Simulation summary

crystal & space group & system & theory & lattice contribution to the c-axis thermal conductivity at 900 K from Boltzmann transport theory at the r2SCAN level [W/mK] \\
\hline
ordered Al₂CSe₀.₅S₀.₅ & I4̄, tetragonal & temperature: 900 & DFT-r2SCAN & 10.29 \\